Computed values

rev-vdW-DF2 gives SiClI2* dissociation to SiClI* + I* on the Ti5Si3(0001) surface exposing both Si and Ti (remark: the program warned about an electronic state) a Si-I distance in the transition state (breaking bond) of 4.02 Å, a magnitude of the transition state's imaginary frequency (rigid slab) of 21 cm-1, a net Bader charge on the adsorbate in the transition state of -1.36 e and a zero-point correction to the forward barrier of -0.01 eV.